First-principles data

compound, symmetry, system, functional, remark, ⁶⁹Ga nuclear quadrupole coupling eQV_zz/h [MHz], net unpaired spin inside the atomic Voronoi polyhedron [electrons]
wurtzite gallium nitride, "P63mc, no. 186", "substitutional sodium impurity at the gallium site, charge -1, spin 1/2, about Cs symmetry, nucleus: Ga with 4 N at 1.93 to 1.94 Å, 1.94 Å from the atom with the most spin, mean of 2 alike", r²SCAN on HSE06 geometries, -, 13.3, -0.007
beta-gallium oxide, -, "native oxygen interstitial adjacent to a native oxygen interstitial, charge -1, spin 1/2, about Ci symmetry, nucleus: Ga with 6 O at 1.93 to 2.13 Å, 2.6 Å from the atom with the most spin, mean of 2 alike", PBEsol on HSE06 geometries, this charge is never the stable one, 14.0, -0.001